Neutral interstitial N (Nᵢ) in yttrium scandium nitride (YScN₂) (space group R3m) (supercell size: 48 atoms) was studied in HSE (remark: doubtful: the result may have an error that comes from the set-up or the analysis), where its largest local magnetic moment (spin contribution) equals 0.179 μB. Within GGA-PBEsol, lanthanum tin oxide (La₃SnO₃) (space group C2/m) (remark: doubtful: the average over energy may be far from the value at the Fermi level itself, and can even change the other way) is found to have a DOS within ~0.4 eV of EF of 0.232 states/eV per atom. Au₅Ag₆Cu intermetallic (space group Immm) was studied in EAM (force field), where its volume per atom equals 16.4 Å³ per atom. In experiments on undoped ScCuO2 (phase not stated), the optical gap is 3.3 eV. Within HSE, Re on the Sc site (ReSc) in hexagonal delafossite ScCuO₂ (Re doping level: 25%) is found to have a calculated largest gap near EF of 0.621 eV, a calculated occupied-unoccupied gap of 0.000 eV, a cell spin magnetic moment of 2 μB and a largest local magnetic moment (spin contribution) of 1.901 μB. Within GGA-PBEsol, nickel gold antimonide (NiAu₂Sb₆) (space group P3̄1m) is found to have a DOS within ~0.2 eV of EF of 0.383 states/eV per atom, a Hill-averaged shear modulus GH of 33.64 GPa, a Young's modulus E in the Hill approximation of 88.99 GPa, a C11 of 130.2 GPa, a C12 of 60.10 GPa and a C13 of 68.53 GPa. Within r²SCAN, lanthanum cobalt iridium germanide (LaCoIrGe₂) (space group I4̄m2) is found to have a DOS within ~0.2 eV of EF of 0.428 states/eV per atom. The (10-10) surface of ScAu5 (space group P-62m) (13.0 Å film) was studied in SG4, where its WF equals 4.65 eV. Within HSE, a (101) slab of niobium silicide (Nb₃Si₂) (space group P4/mbm) (6.2 Å thick) is found to have a WF of 3.78 eV. Within GGA-PBEsol, SrCuZn₃ intermetallic (space group Cmcm) is found to have a DOS within ~0.2 eV of EF of 0.587 states/eV per atom, a Hill-averaged shear modulus GH of 15.53 GPa, a Young's modulus E in the Hill approximation of 42.91 GPa, a Poisson's ratio (Hill) of 0.381, a polycrystalline longitudinal sound velocity of 3.644 km s⁻¹ and a polycrystalline shear wave velocity of 1.597 km s⁻¹. A (110) slab of Ti₅NiGa₄ intermetallic (space group P4/mmm) (3.9 Å thick) was studied in r²SCAN, where its mean distance to the closest neighbouring atom equals 2.648 angstrom, its geometric slab thickness excluding atomic radii equals 2.036 angstrom and its shortest interatomic distance equals 2.418 angstrom. HfSn₂S₄Se₂ (space group C2/m) was studied in optB86b-vdW (remark: doubtful), where its harmonic average of the effective mass of holes over crystal directions equals 0.348 m0. the Cs₂SbOF₅(100) surface (space group I4mm) (6.3 Å thick) was studied in r²SCAN, where its ionization potential equals 6.26 eV.